| Formula | Space group | Case | Method | Remark | Result |
|---|---|---|---|---|---|
| barium zinc oxysulfide (BaZnOS) | Pca21, orthorhombic | neutral native S interstitial, 32-atom simulation cell, with respect to the elemental phases | SOGGA | doubtful: it includes the strain energy of another functional's geometry | formation energy 0.34 eV |
| Cr2CoB2 | P4/mbm, tetragonal | neutral Co vacancy, 40-atom host supercell | PBEsol+DMFT | - | largest lasting moment of a d shell in the paramagnet 0.556 μB; largest instantaneous moment of a d shell 2.002 μB |
| Hf3Zr2Se7Te3 | P3m1 | P substituting for Se (site 6 of 7), 1 in 21 | rev-vdW-DF2 | - | density of states within about 0.4 eV of the Fermi level 0.186 states/eV per atom |
| cadmium(II) oxide (CdO) | Fm-3m, cubic | Lu substitutional on Cd, 1/16 substitution | TASK | - | density of states within about 0.4 eV of the Fermi level 0.037 states/eV per atom |
| RuPt2Ni2Al5 | P4mm, tetragonal | (110) face, d_slab = 8.5 Å | r²SCAN | - | density of states within about 0.2 eV of the Fermi level 0.428 states/eV per atom |
| Sr2Pt4GaAl3 | P-4m2, tetragonal | neutral Pt-on-Al antisite defect (4-fold site), 30-atom simulation cell, with respect to the elemental phases | r²SCAN | - | formation energy 0.70 eV |
| EuFe2P2 | I4/mmm, tetragonal | - | r²SCAN | doubtful: it relaxed to a cell whose proportions differ from the given one's by over 8% | density of states within about 0.2 eV of the Fermi level 0.603 states/eV per atom; spin polarisation near the Fermi level 16.02 %; largest spin moment on one atom 6.802 μB |
| CeCoSb2 | P4/nmm, tetragonal | (101) face, d_slab = 7.8 Å | r2SCAN+SOC | - | density of states within about 0.2 eV of the Fermi level 0.769 states/eV per atom; largest spin moment on one atom 1.297 μB; largest orbital moment on one atom, in size 0.204 μB |
| VNbO4 | P2/c, monoclinic | (001) face, d_slab = 10.0 Å | HSE06 | - | net magnetic moment 0.33 μB per atom |
| MnP-type RhSb | - | (001) face, d_slab = 9.5 Å | HSE06 | - | calculated band gap 0.00 eV |
| CaZnO2 | Pnma, orthorhombic | (001) face, d_slab = 16.0 Å | HSE06 | - | electron affinity 3.82 eV |
| ordered GaP0.125As0.875 | I-42m, tetragonal | Ge substitutional on Ga (next to 3 As and 1 P), 1/16 substitution | r2SCAN+SOC | doubtful | substitution energy 1.67 eV |
| Ti2InN | R3m | (11-20) surface, 4.6 Å film | LDA | - | density of states within about 0.2 eV of the Fermi level 0.561 states/eV per atom |
| Ti7MoCN3 | Cm | neutral Ti vacancy (site 6 of 7), 36-atom cell, from the pure elements | r²SCAN | - | formation energy 4.20 eV |
| rock-salt scandium phosphide | - | Te substitutional on P, 1/27 substitution | PBEsol | - | density of states within about 0.4 eV of the Fermi level 0.151 states/eV per atom |
| In2S3 | Cc | - | r²SCAN | - | median energy of the optical transitions 5.971 eV |